Calculated properties

r2SCAN with HSE06 band edges gives NbRh on amorphous HfO2 (remark: a learned potential made the glass; doubtful) a Schottky barrier to the valence band of 3.97 eV.
r2SCAN with HSE06 band edges predicts that a-HfO2 covered by CoNi (remark: a learned potential made the glass; doubtful) has a Schottky barrier to the valence band of 3.53 eV.
r2SCAN+rVV10 with HSE06 band edges gives Fm-3m Al(111) on R-3m TlBiS2(0001) (remark: this method failed a lab check: a barrier's change between two metals on one substrate) a Schottky barrier to the valence band of 0.489 eV.
r2SCAN with HSE06 band edges predicts that NbRu on amorphous Al2O3 (remark: a learned potential made the glass; doubtful) has a Schottky barrier to the valence band of 4.28 eV.
r2SCAN with hybrid band edges gives a-CaHfO3 deposited on GaN (remark: a learned potential made the glass) a valence band discontinuity (barrier for holes from the semiconductor into the insulator) of 1.15 eV.
r2SCAN with HSE06 band edges predicts that a-HfO2 covered by RuTa (remark: a learned potential made the glass; doubtful) has a Schottky barrier to the valence band of 3.93 eV.
r2SCAN with HSE06 band edges gives a-HfO2 covered by Au3Ni (remark: a learned potential made the glass; doubtful) a Schottky barrier to the valence band of 3.19 eV.
r2SCAN+rVV10 with HSE06 band edges predicts that 1L-Bi2Te3 supported on TiN(100) (remark: this method failed a lab check: a barrier's change between two contacts, against spectra) has a Schottky barrier to the valence band of 1.61 eV.
r2SCAN with HSE06 band edges gives a-SiO2 covered by Hf3Mo (remark: a learned potential made the glass; doubtful) a Schottky barrier to the valence band of 5.62 eV.
r2SCAN with HSE06 band edges predicts that MgSr on amorphous Al2O3 (remark: a learned potential made the glass; doubtful) has a Schottky barrier to the valence band of 5.10 eV.
r2SCAN with HSE06 band edges predicts that a-Al2O3 covered by FeSr (remark: a learned potential made the glass; doubtful) has a Schottky barrier to the valence band of 5.08 eV.
r2SCAN with HSE06 band edges gives Ti3Sb on amorphous Al2O3 (remark: a learned potential made the glass; doubtful) a Schottky barrier to the valence band of 4.71 eV.